Simulation summary

non-crystalline Al2O3 with 7.2 surface OH groups per square nanometer, reaction O-[C3H9Si]* + GaCl3 → O-GaCl2* + [C3H9Si]Cl at a full inhibitor layer of (dimethylamino)trimethylsilane (bound by SiMe3(NMe2) + H* → SiC3H9* + C2H7N; 2.7 per nm²), 1.11 nm² surface unit cell, gas-phase pressure of 10 Pa by transition-state theory on optB88-vdW//r2SCAN+rVV10 (remark: not checked against measurements; one patch of a glass that a learned potential made; the slab has a lower form; with estimated vibrations) => log10 of the surface reaction rate constant relative to the adsorbed state, k in s⁻¹, T = 250 °C -1.6